DFT (PBEsol) predicts that the (110) facet of W$_{5}$V$_{4}$Nb (P4/mmm, #123) (6.5 Å film) has a work function of 4.85 eV. DFT (PBEsol) predicts that AgAu$_{2}$Y$_{3}$Cd$_{2}$Mg (Amm2, #38) has a calculated band gap of 0.00 eV. r2SCAN meta-GGA predicts that an Al atom occupying a Sn lattice site (next to 4 S and 2 Se) in ordered PbSnS$_{1.5}$Se$_{0.5}$ (Pm, #6) (1 in 8) (remark: doubtful: it includes the strain energy of another functional's geometry) has a ΔE$_{sub}$ of -0.46 eV. DFT (PBEsol) gives a Co atom occupying a Fe lattice site in eldfellite (FeNaS$_{2}$O$_{8}$) (1 in 4) (remark: not the ground state) a total spin magnetic moment of the cell of 15 μB and a largest atomic spin magnetic moment of 3.908 μB. r2SCAN+D3(BJ) predicts that a neutral As-on-P antisite (site 4 of 6) in In2Ga2P3As (P3m1) (48-atom cell) has a calculated largest gap near E$_{F}$ of 0.643 eV and a calculated occupied-unoccupied gap of 0.643 eV. MS1 gives Al$_{4}$Lu$_{3}$LaO$_{12}$ (Im-3m, #229) a m$_{h}$* (harmonic average over directions) of 0.765 m_0. MACE-MPA-0 (machine-learned potential) gives a neutral V vacancy (next to 2 Ni and 6 V) in V7Ni (Im-3m) (32-atom cell, Ni-rich) an E$_{f}$ of 2.36 eV. rSCAN predicts that HfGeO$_{4}$ (P-42$_{1}$m, #113) has a m$_{h}$* (harmonic average over directions) of 1.933 m_0. DFT (PBEsol) predicts that Cd3Zn3S4Se2 (Cm) has an arithmetic mean of the Voigt and Reuss shear moduli of 23.07 GPa, a Hill Young's modulus E$_{H}$ of 61.80 GPa, a ν$_{H}$ of 0.340, a longitudinal sound speed in the polycrystalline material of 4.369 km s⁻¹, a v$_{t}$ (polycrystal) of 2.154 km s⁻¹ and a θ$_{D}$ from the mean sound velocity of 253.9 K. r2SCAN meta-GGA gives a Pt atom occupying a Ni lattice site (next to 6 Cu and 6 Ni) in Al$_{2}$Cu$_{3}$Ni (P3m1, #156) (25% Pt) an average DOS within approximately ±0.4 eV of the Fermi level of 0.419 states/eV per atom, a spin polarisation near the Fermi level of -10.02 % and a total spin magnetic moment of the cell of 0.477 μB. DFT (PBEsol) predicts that a vanadium atom occupying a Mn lattice site in Al$_{5}$Mn$_{2}$ (R-3m, #166) (1 in 8) has an average DOS within approximately ±0.4 eV of the Fermi level of 0.576 states/eV per atom, a spin polarisation near the Fermi level of -10.61 % and a largest atomic spin magnetic moment of 0.546 μB. r2SCAN+rVV10 gives the (001) facet of scheelite-type MoBaO$_{4}$ (I4$_{1}$/a, #88) (12.6 Å film) a surface formation energy of 0.56 J m⁻².